Calculated properties

LuV4Fe4Al4 [I4/mmm] by DFT (PBE) => unit-cell edge length a 8.634 Å, unit cell dimension c 4.894 Å
GeSiC2 [R3m], P = 3 GPa by PBE+D3(BJ) => unit-cell edge length a 3.140 Å, unit cell dimension c 16.33 Å, theoretical density 4.457 g/cm^3, mean distance to the closest neighbouring atom 1.899 Å, minimum first-shell distance around Ge 1.935 Å, maximum first-shell Ge–neighbour separation r_max 1.935 Å
Cd3SnS2Te2 [P4/mmm], P = 0.5 GPa by r2SCAN meta-GGA => unit-cell edge length a 4.124 Å, unit cell dimension c 11.88 Å, theoretical density 6.372 g/cm^3, mean distance to the closest neighbouring atom 2.849 Å, minimum first-shell distance around Cd 2.775 Å, maximum first-shell Cd–neighbour separation r_max 3.163 Å
In7Ga [Cmmm] by DFT (PBE) => unit-cell edge length a 6.470 Å, unit-cell parameter b 9.749 Å, unit cell dimension c 6.706 Å, theoretical density 6.857 g/cm^3, mean distance to the closest neighbouring atom 3.235 Å, minimum first-shell distance around In 3.235 Å
Pb3Se2Te [C2/m], -1% biaxial strain in the (001) plane by DFT-LDA => unit-cell edge length a 18.80 Å, unit-cell parameter b 4.309 Å, unit cell dimension c 8.758 Å, theoretical density 8.705 g/cm^3, mean distance to the closest neighbouring atom 3.022 Å, minimum first-shell distance around Te 3.115 Å
Pb2ZrTiO6 [I4mm], biaxial ε∥ = -1.6%, (001) plane by DFT (PBEsol) => unit-cell edge length a 5.579 Å, unit cell dimension c 8.534 Å, theoretical density 8.121 g/cm^3, mean distance to the closest neighbouring atom 2.033 Å, minimum first-shell distance around Ti 1.815 Å, maximum first-shell Ti–neighbour separation r_max 2.310 Å
K2Co3ZrF12 [R-3m] by PBE+U => unit-cell edge length a 7.406 Å, unit cell dimension c 19.64 Å
CdSn3Zn2O6 [P4mm] by PBE+D3(BJ) => unit-cell edge length a 3.958 Å, unit cell dimension c 11.94 Å, theoretical density 6.170 g/cm^3, mean distance to the closest neighbouring atom 2.143 Å
GdCoGa4 [Cmcm] by PBE+U => unit-cell edge length a 4.138 Å, unit-cell parameter b 15.64 Å, unit cell dimension c 6.482 Å
In8Te4Se3S, sheet by DFT (PBEsol) => unit-cell edge length a 8.251 Å, mean distance to the closest neighbouring atom 2.704 Å, height difference Δz between the highest and lowest atoms 5.470 Å, minimum first-shell distance around In 2.572 Å, maximum first-shell In–neighbour separation r_max 2.803 Å
V2CrFe [P4/mmm] by DFT (PBEsol) => unit-cell edge length a 2.849 Å, unit cell dimension c 5.704 Å, theoretical density 7.522 g/cm^3, mean distance to the closest neighbouring atom 2.464 Å
HgZn2S3 [P3m1], -0.5% biaxial strain in the (0001) plane by r2SCAN meta-GGA => unit-cell edge length a 3.889 Å, unit cell dimension c 19.66 Å, theoretical density 5.515 g/cm^3, mean distance to the closest neighbouring atom 2.374 Å, minimum first-shell distance around S 2.315 Å, maximum first-shell S–neighbour separation r_max 2.529 Å
Ta4S3Se5 [Pm], biaxial ε∥ = -0.5%, (001) plane by PBE+D3(BJ) => unit-cell edge length a 5.822 Å, unit-cell parameter b 3.359 Å, unit cell dimension c 12.54 Å, theoretical density 8.225 g/cm^3, mean distance to the closest neighbouring atom 2.512 Å, minimum first-shell distance around S 2.449 Å
GdGaO3 [C2/m] by DFT (PBEsol) => unit-cell edge length a 12.83 Å, unit-cell parameter b 3.656 Å, unit cell dimension c 5.795 Å, theoretical density 6.735 g/cm^3, mean distance to the closest neighbouring atom 1.966 Å, conventional-cell β 94.17 deg
h-BN [P63/mmc], +2% uniaxial strain along [11-20] by rev-vdW-DF2 => unit-cell edge length a 2.517 Å, unit cell dimension c 6.574 Å, theoretical density 2.258 g/cm^3, mean distance to the closest neighbouring atom 1.451 Å, minimum first-shell distance around B 1.451 Å, maximum first-shell B–neighbour separation r_max 1.468 Å [measured: unstrained BN (hexagonal (h-BN), P63/mmc): a = 2.504, c = 6.66 Å; unstrained BN (hexagonal, P63/mmc): density 2.27 g/cm³ (ceramic, sintered)]
Cd3ZnSe4 [P3m1] by DFT (PBE) => unit-cell edge length a 4.297 Å, unit cell dimension c 14.14 Å, theoretical density 5.277 g/cm^3, mean distance to the closest neighbouring atom 2.609 Å, minimum first-shell distance around Se 2.488 Å, maximum first-shell Se–neighbour separation r_max 2.686 Å